DFT results

crystal & space group & system & functional & result \\
\hline
CsRbWO$_{4}$ & I$\bar{4}$ & - & DFT (LDA) & energy of formation -2.4 eV/atom \\
Co$_{3}$Ga & Cmcm & at the lattice parameters of Co$_{3}$Si & DFT (PBEsol) & mean distance to the nearest neighbour 2.335 Å; mean distance from the Ga site to its 10 nearest neighbours 2.417 Å \\
Co$_{2}$Ag & I4/mmm & - & DFT (PBEsol) & longitudinal speed of sound in a polycrystal 5.155 km/s; transverse speed of sound in a polycrystal 2.681 km/s; elastic Debye temperature 384.0 K \\
CuPtNi2Al2 & Amm2 & -0.8% uniaxial strain along [001] & r2SCAN+rVV10 & volume 12 Å³/atom \\